GeK2O6U (space group P42/m, No. 84) was studied in r2SCAN shifted to the HSE06 gap, where its index of refraction at 589 nm for light polarized perpendicular to the c-axis equals 1.81 and its refractive index along the c axis at 589 nm equals 1.75.
Within r2SCAN shifted to the HSE06 gap, V2O5 (space group Pbam) is found to have a real part of the refractive index for E ∥ a at 589 nm of 2.26, a refractive index along the b axis at 589 nm of 2.54 and a refractive index along the c axis at 589 nm of 2.61. As measured, V2O5 (Pmmn) has a refractive index of 2.42.
Within r2SCAN+rVV10 shifted to the HSE06 gap, Ba3CaS9U2 (space group P-3m1, No. 164) is found to have an index of refraction at 589 nm for light polarized perpendicular to the c-axis of 2.81 and a refractive index along the c axis at 589 nm of 2.76.
Within r2SCAN+rVV10 shifted to the HSE06 gap, AlScSr2Te5 (space group Cmc21, No. 36) is found to have a real part of the refractive index for E ∥ a at 589 nm of 3.29, a refractive index along the b axis at 589 nm of 3.01 and a refractive index along the c axis at 589 nm of 3.14.
CaK2Se4Th (space group P2/m, No. 10) was studied in r2SCAN+rVV10 shifted to the HSE06 gap, where its refractive index at 589 nm at 33° to the c axis equals 2.25, its refractive index along the b axis at 589 nm equals 2.40 and its refractive index at 589 nm for light polarized at 15° to a equals 2.41.
LaP2S6Tl (space group P21/c, No. 14) was studied in r2SCAN+rVV10 shifted to the HSE06 gap, where its refractive index along the b axis at 589 nm equals 2.52, its refractive index at 589 nm for light polarized at 6° to a equals 2.55 and its refractive index at 589 nm nearly normal to the ab plane equals 2.65.
C15H14O5S (space group P-1) was studied in r2SCAN+rVV10 shifted to the HSE06 gap, where its refractive index at 589 nm for light polarized at 50° to a equals 1.58, its refractive index at 589 nm for light polarized at 45° to a equals 1.90 and its refractive index at 589 nm at 33° to the c axis equals 1.96.
MoO8TlW2 (space group P-3m1, No. 164) was studied in r2SCAN+U shifted to the HSE06 gap, where its index of refraction at 589 nm for light polarized perpendicular to the c-axis equals 2.16 and its refractive index along the c axis at 589 nm equals 2.13.
Br6KLaMg (space group P-31c, No. 163) was studied in r2SCAN+rVV10 shifted to the HSE06 gap, where its index of refraction at 589 nm for light polarized perpendicular to the c-axis equals 1.79 and its refractive index along the c axis at 589 nm equals 1.76.
Within r2SCAN+rVV10 shifted to the HSE06 gap, C13H17BCl2N2 (space group Cc, No. 9) is found to have a refractive index along the b axis at 589 nm of 1.69, a refractive index at 589 nm for light polarized at 29° to a of 1.74 and a refractive index at 589 nm at 49° to the c axis of 1.83.
Within r2SCAN shifted to the HSE06 gap, LiNd3SiS7 (space group P63) is found to have an index of refraction at 589 nm for light polarized perpendicular to the c-axis of 2.64 and a refractive index along the c axis at 589 nm of 2.62.
EuFrPS4 (space group P21/m, No. 11) was studied in r2SCAN+rVV10 shifted to the HSE06 gap, where its refractive index at 589 nm at 40° to the c axis equals 2.15, its refractive index at 589 nm for light polarized at 18° to a equals 2.24 and its refractive index along the b axis at 589 nm equals 2.28.